At the r²SCAN+rVV10 level, monoclinic Y6Sb3AsS2 in C2/m shows a unscreened plasma energy of free electrons of 3.91 eV, a least unscreened plasma energy over polarisations of 3.81 eV, a lowest plasmon of 1.07 eV, a width of clear window above plasmon of 0.00 eV, a sunlight absorbed by an opaque piece of 62 % and a daylight through a 10 nm film of 47 %.